{"formula": "Mg1 S1 Se1 Zn1", "sg": "Pmm2", "xc": "DFT (PBEsol)", "longest Se bond length in the first coordination shell [angstrom]": 2.538}